| compound | system | method | remark | result |
|---|---|---|---|---|
| reaction Ni(dmap)* + H* → Ni* + Hdmap* on Si-terminated NiSi2(111) | Hdmap: 1-dimethylamino-2-propanol, dmap: 1-dimethylamino-2-propoxide | rev-vdW-DF2 | the saddle is only one stage's, and another may be higher; DFT didn't follow the whole path | d(Ni–N) at the transition state for the bond being cleaved 3.27 Å; transition-state O–H distance for the bond being formed 0.98 Å; imaginary frequency of the transition state (magnitude, rigid slab) 47 cm⁻¹; net QTAIM charge on the adsorbate in the transition state -0.27 e; ZPE difference between transition state and initial state 0.03 eV |
| the reaction Ni(iPr-amd)* → Ni* + iPr-amd* on Al/Ni-terminated NiAl(110) | iPr-amd: N,N'-diisopropylacetamidinate | rev-vdW-DF2 | - | d(Ni–N) at the transition state for the bond being cleaved 2.64 Å; imaginary frequency of the transition state (magnitude, rigid slab) 59 cm⁻¹; net QTAIM charge on the adsorbate in the transition state -1.16 e; ZPE difference between transition state and initial state -0.03 eV |